Computed values

When polar orthorhombic (Pca21) Hf0.5Zr0.5O2 with Ca on 3.12% of the cation sites, compensating vacancies on 1.56% of the O sites and uncompensated vacancies on 1.56% of the O sites (stress-free, one quasi-random Zr16Hf15CaO62 cell, single domain, axis 1 the long one and 3 along the polarization as counted from fluorite) is calculated with r2SCAN+rVV10 (remark: not checked against measurements), the elastic modulus C11 is 370 GPa, the elastic modulus C22 is 394 GPa, the elastic modulus C33 is 387 GPa, the elastic modulus C23 is 133 GPa, the elastic modulus C13 is 118 GPa and the elastic modulus C12 is 149 GPa.
When N on O's site near the interface of amorphous HfO2 on amorphous InGa3Zn2O8 (1.5 Å into the amorphous InGa3Zn2O8 from interface 1, at a site bonded to 2 Ga + 1 Hf, Fermi level at the VBM of amorphous InGa3Zn2O8, against N2 molecules and O2 molecules) is calculated with DFT-HSE06 (remark: one site in one model; includes a wider rearrangement of the stack; not converged with the cell's size; an unsure charge correction; not checked against measurements), the defect formation energy in charge state +2 is -1.06 eV.
We ran DFT-r2SCAN on Zn interstitial at the Al-core 90° Shockley partial dislocation in AlAs (aluminium arsenide) (No. 216) (Burgers vector 1/6⟨112⟩, line along ⟨110⟩, glide plane (111), core structure: glide set, with the double-period reconstruction, one defect per 16.1 Å of line) (remark: this method missed its lab check in Si) and found that its defect–dislocation interaction energy at defect charge q = 0, with attraction counted as positive is 1.13 eV.
When the ligand transfer O* + WOF4 → O-WOF3* + F*, which hands F to a top Zn atom (originally bonded to 3 O) on clean w-ZnO(10-10) (1.34 nm² cell) is calculated with RPBE//r2SCAN+rVV10 (remark: not checked against measurements; a higher saddle may lie on the way), the E_a from the adsorbed state is 0.48 eV, the relative energy of the transition state, with the separated reactants as zero is -0.58 eV and the barrier height for the reverse reaction is 0.25 eV.
We ran ωB97M-V/SMD//B3LYP-D4 on Mo–N bond cleavage in MoO2(OH)-NHMoO2OH (a cluster model of an oxidized molybdenum nitride surface) by H3PO4 in aqueous solution (3 further explicit waters, etchant at 1 mol/L, a path on which the metal first binds the new group) (remark: this method missed its lab check; includes the metal's uptake of water; the metal may hold too few waters; forms with a further bridge, which can be much lower, were left out) and found that its Gibbs free energy of the reactant complex relative to the separated reactants at 25 °C is -8.6 kJ mol⁻¹, its Gibbs energy of activation Δ‡G for TS1 measured from the isolated reactants (formation of the Mo-O bond, 25 °C) is 1.4 kJ mol⁻¹, its free-energy difference at 25 °C (first intermediate, with the bond intact and a non-water entering group attached to the metal, minus separated reactants) is -10.6 kJ mol⁻¹, its Gibbs free energy of the second intermediate (bond intact, new non-water ligand on the metal) relative to the separated reactants at 25 °C is -41.6 kJ mol⁻¹ and its G_rel of the product complex (25 °C, reference: infinitely separated reactants) is -73.6 kJ mol⁻¹.
We ran ωB97M-V/C-PCM//B3LYP-D4 on the H2O2-induced oxidation in water of the In–As linkage in an In(OH)2(H2O)–AsH2 cluster representing InAs (no further explicit waters, etchant at 1 mol/L, multistep oxidation) (remark: this method missed its lab check; probably too high, as this functional overestimates saddles with a long O-O bond; includes the metal's uptake of water; the metal may hold too few waters) and found that its Gibbs energy of the first transition state relative to the separated reactants (As-O forms, O-O breaks and H transfer, 25 °C) is 134.2 kJ/mol.
When a self-supporting (011)-cut sheet of orthorhombic HfO2 (polar space group Pmn2_1, No. 31) made up of 5 layers of cations (indexed on a 3.4 × 5.1 × 3.8 Å cell, at -3% biaxial strain, bare, faces named by its polarization as cut) is calculated with PBEsol on r2SCAN+rVV10 geometries (remark: not checked against measurements), the bulk energy difference ΔE (equally strained parent crystal minus unstrained monoclinic P21/c) is 192.5 meV per cation.
We ran DFT-HSE06 on a C atom (bonded to 1 C at 1.65 Å and 3 Si at 1.89 to 2.00 Å; 2.1 Å from the defect's centre; 1.3 Å into the 4H-SiC from the interface at the Si face (0001) of 4H-SiC) at a regular C-C bond with added 2 F (charge -2; 0.2 Å into the amorphous SiO2 from the interface at the Si face (0001) of 4H-SiC) in a stack of SiO2 on 4H-SiC(0001) and (000-1) (model 4) (remark: one small model of the interface; the passivant doesn't stay bonded at the defect) and found that its net charge on C from ground-state IAO population analysis is -0.79 e.
When an isolated H2 molecule on a perfect, unsupported 1H-MoS2 monolayer is calculated with HSE06-D3(BJ) on r2SCAN+rVV10 geometries (remark: r2SCAN+rVV10 missed its lab check on the few such cases measured; assumes that the spin changes freely; the gas bonds to the opening on its way, and may stay there; the molecule splits and forms again on the way; partly strain, at r2SCAN+rVV10's lattice constant), the permeation barrier from the physisorbed state is 4.13 eV.
When BP (boron monophosphide) (No. 216) (in tension along [111], other stresses relaxed) is calculated with DFT-r2SCAN, the ε_trans along [1-10] at ε_axial = +1% is -0.1 %, the ε_trans along [1-10] at ε_axial = +2.5% is -0.2 %, the ε_trans along [1-10] at ε_axial = +5% is -0.3 %, the ε_trans along [1-10] at ε_axial = +7.5% is -0.4 %, the ε_trans along [1-10] at ε_axial = +10% is -0.5 % and the ε_trans along [1-10] at ε_axial = +12.5% is -0.5 %.
When Y on Al's site next to Y on Al's site in wurtzite AlN (P63mc) (charge -1, spin 1/2, about Cs symmetry, nucleus: Al with 4 N at 1.87 to 1.90 Å, 5.33 Å from the atom with the most spin) is calculated with PBEsol on HSE06 geometries (remark: the isotropic part lacks core polarization), the ²⁷Al Fermi contact coupling A_iso is 37.0 MHz and the ²⁷Al anisotropic hyperfine constant b (A∥ = a + 2b) is 0.92 MHz.
We ran G0W0@ωB97X-D3(BJ)//ωB97X-D3(BJ) on gaseous SiH2ClBr (name: bromochlorosilane) (remark: not checked against measurements) and found that its negative of the energy of occupied level 7 relative to vacuum, counted from the highest, degenerate levels grouped is 24.5 eV and its negative of the energy of occupied level 8 relative to vacuum, counted from the highest, degenerate levels grouped is 25.8 eV.